{"formula": "V3Zn2AgSr2O12", "sg": "I41/acd, tetragonal", "xc": "r2SCAN", "E_f [eV atom⁻¹]": -2.46}
{"formula": "CuAgF5", "sg": "C2/c, monoclinic", "xc": "r2SCAN", "volume [A^3/atom]": 13.1}
{"formula": "CsIn(SeO3)Br2", "sg": "P-1", "xc": "HSE06", "computed minimum direct energy gap [eV]": 4.65, "computed E_gap with SO coupling [eV]": 4.54, "volumetric mass density [g/cm^3]": 3.78, "signed distance to the hull of all other phases (positive above) [meV atom⁻¹]": 27}
{"formula": "ZnAs2Cl2", "sg": "R-3m", "case": "temperature: 900, bands: hse06, carriers: electrons, doping: 19", "xc": "strained cells' stresses (r2SCAN+D4)", "longitudinal modulus M passed to AMSET [GPa]": 44}
{"formula": "TaTe5(041)", "sg": "Cmcm, orthorhombic", "xc": "r2SCAN+rVV10", "surface energy [J/m²]": 0.19}
{"formula": "Ga2TeSe2", "sg": "Cc, monoclinic", "xc": "r2SCAN+rVV10", "computed band gap [eV]": 1.55}
{"formula": "Pd8Mn", "sg": "I4/mmm, tetragonal", "xc": "r2SCAN", "maximum on-site magnetic moment [μB]": 4.18, "net magnetization [T]": 0.57, "spin polarization ratio at the Fermi energy (absolute value) [%]": 21, "min(E_non-FM) − EFM [meV per magnetic atom]": 57}
{"formula": "CoZnS2", "sg": "R3m, rhombohedral", "xc": "HSE06", "computed band gap [eV]": 2.73}
{"formula": "HfScBeLuO6", "sg": "P21, monoclinic", "xc": "r2SCAN", "volume [A^3/atom]": 11.5}
{"formula": "Ge3Ir2S3", "sg": "R-3, rhombohedral", "case": "carriers: holes", "xc": "PBEsol, with HSE06's band energies", "hole mobility along the highest-mobility axis (full matrix elements) [cm2/V·s]": 1700, "basal-plane hole mobility (tetragonal, trigonal or hexagonal crystal) [cm2/V·s]": 1700, "mobility of holes in the c direction for tetragonal, trigonal or hexagonal symmetry [cm2/V·s]": 1100, "hole weighted mobility μw (mobility × DOS mass^(3/2)) [cm2/V·s]": 98, "hole momentum relaxation time [fs]": 150, "absolute value of the Seebeck coefficient S at p = 10¹⁸ cm⁻³ (p-type, same model) [uV/K]": 240}
{"formula": "ordered Hf2Ni2GaSb0.5As0.5", "sg": "Pm, monoclinic", "xc": "r2SCAN", "E_f [eV atom⁻¹]": -0.66}
{"formula": "Pt5Si3", "sg": "Pbam", "case": "start: r²SCAN", "xc": "G0W0@r2SCAN", "G0W0 electron lifetime at 2 eV [fs]": 12.4, "G0W0 electron inelastic scattering length at 2 eV [nm]": 7.0, "inelastic lifetime τ of 2 eV holes in the G0W0 approximation [fs]": 11.2, "hole IMFP at 2 eV (G0W0) [nm]": 2.1, "G0W0 electron inelastic scattering length at 5 eV [nm]": 2.1}
{"formula": "Cu4Zr5(109)", "sg": "I4/mmm, tetragonal", "xc": "r2SCAN", "WF [eV]": 3.77}
{"formula": "Ga2As2H2ICl", "sg": "P3m1, trigonal", "xc": "HSE06+D3", "magnetic moment per atom [μB per atom]": 0.00}
{"formula": "GaSi3Se", "sg": "P-3m1, trigonal", "xc": "HSE06", "computed minimum direct energy gap [eV]": 1.62}
{"formula": "Al3MgON3", "sg": "Pmn21, orthorhombic", "xc": "r2SCAN", "ion-clamped dielectric constant (r²SCAN)": 3.88}
{"formula": "β-arsenic tritelluride", "case": "temperature: 600, bands: hse06, carriers: electrons, doping: 19", "xc": "phonons at Γ and the response to a field (r2SCAN+rVV10)", "ħω_po [meV]": 19}
{"formula": "ScZr4C4O", "sg": "I4/mmm", "xc": "r2SCAN", "volumetric mass density [g/cm^3]": 6.16, "signed distance to the hull of all other phases (positive above) [meV atom⁻¹]": 2, "energy of cohesion [eV atom⁻¹]": 7.48, "electronic DOS g(EF) [per eV per atom]": 0.17}
{"formula": "Co7Pt6", "sg": "R-3m", "xc": "r2SCAN", "maximum on-site magnetic moment [μB]": 2.15, "net magnetization [T]": 1.11, "spin polarization ratio at the Fermi energy (absolute value) [%]": 69, "min(E_non-FM) − EFM [meV per magnetic atom]": 39}
{"formula": "Cu3NiMg2", "sg": "R-3m, rhombohedral", "case": "spin-orbit: if heavy", "xc": "r2SCAN", "lowest principal value of ρe-ph at 300 K from r2SCAN with any correction for spin-orbit interaction [μΩ cm]": 6.24, "resistivity anisotropy ρ_max/ρ_min (r2SCAN, with any spin-orbit correction)": 1.49, "phonon-limited resistivity at 77 K from the Ziman formula (r2SCAN, including any spin-orbit correction) [μΩ cm]": 1.07, "temperature coefficient of the phonon-limited resistivity at 300 K (r2SCAN, with any spin-orbit correction) [% per K]": 0.366, "r2SCAN Drude scattering time τ of electrons at 300 K, including any SOC correction [fs]": 24.9, "plasma frequency ωp (r²SCAN, with any spin-orbit correction) [eV]": 5.30}
{"formula": "W3Zn2O8", "sg": "P213, cubic", "case": "temperature: 300, grain: 50", "xc": "Boltzmann equation in PET-MAD, on a structure that the potential relaxed and DFT didn't", "coherence fraction κC/κL at 300 K (MLIP, BTE) [%]": 4.33, "4-phonon scattering normalised by total scattering for heat-transporting modes at 300 K (phonon Boltzmann equation, MLFF) [%]": 5.2, "phonon mean free path at 50% cumulative lattice thermal conductivity at 300 K (BTE, machine-learning potential) [nm]": 109.1, "phonon thermal conductivity along a at 300 K from the BTE with MLIP force constants [W/mK]": 6.55, "BTE-calculated LTC along the b axis at 300 K using a machine-learning force field (MLFF) [W/mK]": 6.55, "lattice thermal conductivity along the c axis at 300 K (BTE, MLIP) [W/mK]": 6.55}
{"formula": "Tl2Ca2Pb2Mg3Ge4S16", "sg": "I-42d", "xc": "r2SCAN", "phonon thermal conductivity κph in the direction where it is highest, from the Boltzmann equation with r2SCAN at 300 K [W/mK]": 0.59}
{"formula": "zinc diarsenide (ZnAs2)", "sg": "Pna21, orthorhombic", "xc": "HSE06", "computed minimum direct energy gap [eV]": 1.85, "measured": "ZnAs2 (P21/c): band gap = 0.92 eV"}
{"formula": "BaCa2P2", "sg": "P-3m1", "xc": "r2SCAN+rVV10", "volumetric mass density [g/cm^3]": 3.04, "signed distance to the hull of all other phases (positive above) [meV atom⁻¹]": -37, "energy of cohesion [eV atom⁻¹]": 4.11}
{"formula": "Mo3BiTe3", "sg": "Imma, orthorhombic", "xc": "r2SCAN, intrinsic part, bands filled at 300 K", "spin Hall conductivity σSH from the r2SCAN meta-GGA [ħ/e S/cm]": 35, "SHC for spin along the spin-current direction (r2SCAN) [ħ/e S/cm]": 48}
{"formula": "monazite-type calcium sulphate", "xc": "r2SCAN+rVV10", "shear modulus G [GPa]": 33, "elastic modulus [GPa]": 83, "measured": "CaSO4 (anhydrite, Cmcm): shear modulus = 33.6 GPa, Young's modulus = 87 GPa"}
{"formula": "BSb3N", "sg": "P321, trigonal", "xc": "r2SCAN", "E_f [eV atom⁻¹]": -0.47}
{"formula": "NbZrC", "sg": "P4/nmm, tetragonal", "xc": "PBEsol", "magnetic moment per atom [μB per atom]": 0.00}
{"formula": "IrNbSi", "sg": "F-43m, cubic", "case": "temperature: 300", "xc": "Boltzmann equation in PET-MAD, on a structure that the potential relaxed and DFT didn't", "coherence fraction κC/κL at 300 K (MLIP, BTE) [%]": 0.27, "4-phonon scattering normalised by total scattering for heat-transporting modes at 300 K (phonon Boltzmann equation, MLFF) [%]": 3.1, "phonon mean free path at 50% cumulative lattice thermal conductivity at 300 K (BTE, machine-learning potential) [nm]": 203.4, "phonon thermal conductivity along a at 300 K from the BTE with MLIP force constants [W/mK]": 35.22, "BTE-calculated LTC along the b axis at 300 K using a machine-learning force field (MLFF) [W/mK]": 35.22, "lattice thermal conductivity along the c axis at 300 K (BTE, MLIP) [W/mK]": 35.22}
{"formula": "BeTiSi", "sg": "Pnma, orthorhombic", "xc": "r2SCAN", "magnetic moment per atom [μB per atom]": 0.00}
{"formula": "CoCaSrN2", "sg": "C2/m, monoclinic", "xc": "HSE06", "computed band gap [eV]": 1.85}
{"formula": "ScAgSe2", "sg": "Fd-3m, cubic", "xc": "r2SCAN", "E_f [eV atom⁻¹]": -1.24}